{"compound": "Br6CuPuRb2", "space_group": "#12", "method": "r²SCAN+rVV10", "electron band mass [m₀]": 19.00}
{"compound": "C2LiN4Sc", "space_group": "#60", "method": "r2SCAN meta-GGA", "electron band mass [m₀]": 2.10}
{"compound": "Na2O5Si2", "space_group": "#14", "method": "r2SCAN meta-GGA", "electron band mass [m₀]": 0.51}
{"compound": "Br6Rb2RhTl", "space_group": "#225", "method": "r²SCAN+rVV10", "electron band mass [m₀]": 0.42}